First-principles data

Task: estimate the HISS+SOC result for tetragonal Ba<sub>2</sub>Sr<sub>4</sub>MgIn (space group P4mm) (remark: doubtful: it includes the strain energy of another functional's geometry).
Answer: mixing energy relative to BaSr<sub>2</sub>Mg and BaSr<sub>2</sub>In in the P4mm structure -7.766 meV/atom